DFT results

Ag2CuAsS4 (space group I-4), Hg substitutional on Ag (Hg_Ag) (site 1 of 2), 1 in 8
functional: PET-OMAD-S (machine-learned potential)
energy of substitution: 0.17 eV

KHgTlTe (space group F-43m), I substitutional on Te (I_Te), 1 in 8
functional: PBEsol
remark: doubtful
energy of substitution: -0.38 eV

wurtzite CdTe, Mn substitutional on Cd (Mn_Cd), 1 in 18
functional: N12
remark: doubtful: it includes the strain energy of another functional's geometry
energy of substitution: 1.24 eV

LiH2AsOF6 (space group Imma), Mn substituting for Li, 1 in 4
functional: r²SCAN+rVV10
remark: doubtful: it includes the strain energy of another functional's geometry
energy of substitution: 2.48 eV

ordered Rb0.5K0.5FeSe2 (space group C2), P substitutional on Se (P_Se) (5-fold site), 1 in 16
functional: WC
remark: doubtful: it includes the strain energy of another functional's geometry
energy of substitution: 1.42 eV

La2Sn2O7 pyrochlore, Cd substitutional on Sn (Cd_Sn), 1 in 8
functional: r2SCAN
energy of substitution: 5.46 eV

half-Heusler DyPdBi, Pb substitutional on Bi (Pb_Bi), 1 in 8
functional: MACE-MPA-0 (machine-learned potential)
energy of substitution: 0.66 eV

TiTaSi (space group P31m), As substitutional on Si (As_Si) (6-fold site), 1 in 9
functional: LDA
remark: doubtful: it includes the strain energy of another functional's geometry
energy of substitution: 0.06 eV

ordered In0.2Ga0.4Al0.4Sb (space group Cm), Mg substitutional on Ga (Mg_Ga) (site 1 of 2), 1 in 6
functional: LDA
remark: doubtful: it includes the strain energy of another functional's geometry
energy of substitution: 0.11 eV

Ta2Nb2MoP5 (space group P-6m2), Pb substituting for Ta, 1 in 6
functional: r²SCAN+SOC
energy of substitution: 5.74 eV

Sc2Ru3Co (space group R-3m), Fe substitutional on Co (Fe_Co), 1 in 4
functional: HSE06
remark: doubtful: it includes the strain energy of another functional's geometry
energy of substitution: 0.05 eV

ordered Hf0.5Zr0.5B2 (space group P6/mmm), Ti substitutional on Zr (Ti_Zr), 1 in 4
functional: PBEsol
energy of substitution: 0.28 eV

Ni9Ge2As (space group P4/mmm), In substituting for Ge, 1 in 8
functional: r²SCAN+SOC
energy of substitution: 0.76 eV

CaMn3V4O12 (space group Im-3), S substitutional on O (S_O), 1 in 24
functional: r2SCAN
energy of substitution: 4.15 eV

ordered In0.5Ga0.5N (space group Pc), As substitutional on N (As_N) (site 3 of 4), 1 in 16
functional: HSE06
remark: doubtful: the cell isn't fully relaxed
energy of substitution: 1.49 eV

Hf2S (space group P63/mmc), Mg substituting for Hf, 1 in 16
functional: AM05
remark: doubtful: it includes the strain energy of another functional's geometry
energy of substitution: 0.78 eV

D019 MoIr3, Ni substitutional on Ir (Ni_Ir), 1 in 18
functional: PBEsol
energy of substitution: 0.52 eV

Ba4Ir2O9 (space group P-3m1), Br substitutional on O (Br_O) (5-fold site), 1 in 18
functional: MACE-MPA-0 (machine-learned potential)
energy of substitution: 1.11 eV

Nb3Ga2C (space group P4_132), W substitutional on Nb (W_Nb), 1 in 12
functional: PBEsol
energy of substitution: 1.09 eV

Pb4SnSTe4 (space group Cm), Bi substitutional on Te (Bi_Te) (site 4 of 4), 1 in 12
functional: rVV10
energy of substitution: 1.41 eV

AgAl7 (space group R-3m), Ga substitutional on Al (Ga_Al) (site 1 of 4), 1 in 28
functional: PBEsol
energy of substitution: 0.09 eV

ordered AgGe0.5Si0.5Te2 (space group Fmm2), Au substitutional on Ge (Au_Ge), 1 in 4
functional: MS1
remark: doubtful: it includes the strain energy of another functional's geometry
energy of substitution: -0.24 eV

CaCo3B2 (space group P6/mmm), Lu substitutional on Ca (Lu_Ca), 1 in 6
functional: r2SCAN
energy of substitution: -1.07 eV

CaOF (space group C2/m), N substitutional on O (N_O), 1 in 8
functional: PBEsol
energy of substitution: 3.15 eV